FeCoPdNi (P4mm), (110) surface, 7.2 Å film; HSE06; WF 4.34 eV
ZrGa2Al3, (001) film, about 12 Å thick (on the ordered crystal's own axes); PBEsol; WF 4.12 eV
MgAl2B6 (magnesium aluminum boride) (P6/mmm), (10-10) surface plane, 9.1 Å film; r2SCAN (remark: doubtful); WF 5.17 eV
Cu-Al compound CuAl4 (R-3m), (11-20) surface plane, 11.2 Å film; r2SCAN; WF 4.25 eV
V2GaC (R-3m), (11-20) surface, 8.7 Å film; BLYP; WF 3.38 eV
IrRhGe4 (iridium rhodium germanide) (I41/amd), (110) surface plane, 8.3 Å film; r2SCAN+SOC; WF 4.72 eV
IrNiSe4 (iridium nickel selenide) (C2/m), 2D form, 1 layer; r2SCAN-L; WF 5.27 eV
V2AlN (R-3m), (11-20) surface, 7.1 Å film; r2SCAN; WF 3.93 eV